Simulation summary

When Li₅Si₂B₁₂ (space group Amm2) is calculated with DFT-HSE06, the calculated energy band gap is 0.1 eV.
We ran DFT-r2SCAN on Mn₂Os₃C (space group P-6m2) and found that its G is 189 GPa and its elastic modulus is 446 GPa.
We ran ensemble Monte Carlo (on r2SCAN's valleys corrected by HSE06, with an input set by hand) on B4 magnesium sulfide (bands: hse06, direction: fastest, kelvin: 600, field: 100, length: 50, height: 1.75) (remark: with an input chosen by hand) and found that its peak electron drift velocity at 600 K is 1.37 10⁷ cm/s, its field strength at which the electron drift velocity rises to 90% of its maximum (T = 600 K) is 180 kV/cm, its field strength at which the electron velocity peaks at 600 K is 240 kV/cm, its percentage fall in electron velocity from its maximum on doubling the field at 600 K is 32 %, its drift velocity of electrons at 600 K in an electric field of 100 kV/cm is 0.73 10⁷ cm/s and its average electron energy at 100 kV/cm and 600 K is 0.106 eV.
When Zr₇N₈ (space group Fm-3m) is calculated with DFT-r2SCAN, the B_0 is 235 GPa.
We ran r2SCAN+rVV10 on Mn₂Ga₂S₅ (space group P-3m1) and found that its magnetization M is 0.0 μB/atom.
When ScTi₄Ni₄CuSn₅ (space group R3m) (temperature: 300, mass of: Sn, mass: 72.6) is calculated with Boltzmann equation in r2SCAN, with Sn's mass set to 72.6, the average lattice thermal conductivity at 300 K (BTE, r2SCAN) with the atomic mass of one element changed is 12.19 W/(m K), the largest principal value of the r2SCAN BTE lattice thermal conductivity tensor at 300 K with the mass of one element artificially altered is 12.91 W/(m K), the κ_lat along the lowest-conductivity axis (T = 300 K, BTE, r²SCAN, mass of one atomic species changed) is 10.76 W/(m K), the κ_L,max/κ_L,min at 300 K (r²SCAN, BTE, mass of one element modified) is 1.20, the orientationally averaged lattice thermal conductivity κ_l at 300 K with monoisotopic elements and mass substitution on one species (Peierls–Boltzmann equation, r2SCAN) is 12.71 W/(m K) and the mean fractional linewidth ⟨Γ/ω⟩ at T = 300 K from the phonon BTE (r2SCAN, one element assigned a different mass) is 0.53 %.
When the (11-20) facet of Zr₃Os₄Al (space group R-3m) is calculated with DFT-r2SCAN, the electron work function is 4.4 eV.
We ran DFT-PBEsol on CaSc4B4ON2 (space group P-3m1) and found that its formation energy from the elements is -1.5 eV per atom.
We ran DFT-HSE06 on CaTa₂O₄ (space group Pnnm) and found that its calculated smallest valence-to-conduction band separation at the same k-point is 2.03 eV, its calculated band gap with SOC is 1.91 eV, its crystal density is 8.89 g/cm³ and its signed distance to the hull of all other phases (positive above) is 84 meV atom⁻¹.
We ran r2SCAN+rVV10 on the (100) facet of Bi₂SeS₂ (space group Pnma) and found that its specific surface energy is 0.3 J/m2.
We ran spin-polarised G0W0@r2SCAN on Ba₃NbO₆ (space group P1) (start: r²SCAN) and found that its G0W0 quasiparticle energy of the lowest unoccupied d level measured from E_C (r2SCAN start) is 2.71 eV.
When Mg₆MnS₈ (space group Fm-3m) is calculated with DFT-r2SCAN, the B_0 is 71 GPa.
We ran DFT-r2SCAN on the (100) surface of ErBO3 (space group P-1) and found that its specific surface energy is 1.1 J/m2.
When Rb3Te (space group Pnma) (wavelength: 555, thickness: 200) is calculated with r2SCAN, from the optical spectrum, the plasma frequency of the conduction electrons is 1.30 eV.
We ran DFT-r2SCAN on Cs₂TlGaTe₄ (space group C2/c) and found that its calculated energy band gap is 1.0 eV.
When Ag₂HgSiSe₃S (space group Cm) is calculated with PBEsol, with HSE06's band energies, the momentum relaxation time τ_m for holes is 13 fs, the hole mobility along the highest-mobility axis (full matrix elements) is 39 cm² V⁻¹ s⁻¹, the magnitude of the Seebeck coefficient at a hole concentration of 10¹⁸ cm⁻³ in that model is 490 μV K⁻¹, the hole density-of-states effective mass (HSE06 bands) is 1.00 mₑ and the hole weighted mobility μ_w (mobility × DOS mass^(3/2)) is 28 cm² V⁻¹ s⁻¹.